DFT results

According to TPSS, InBN2 [Pmm2, No. 25] (remark: doubtful: the gap is so narrow that the bands may be inverted) has an electron band mass of 0.17 m₀.

At the PBE+D3(BJ) level, chalcostibite copper antimony disulfide (+0.8% (001) biaxial strain) (remark: doubtful) shows an electron band mass of 0.42 m₀.